Simulation summary

Li2MnReO6 (R3) / r2SCAN / mean atomic volume 10 Å3/atom
D03 Fe3Ni / PBE / mean atomic volume 12 Å3/atom
F6 Rb2 Si1 (P6_3mc) / r2SCAN / mean atomic volume 16 Å3/atom
Al2 K1 Na1 S4 (P2_1) / r2SCAN+rVV10 / mean atomic volume 23 Å3/atom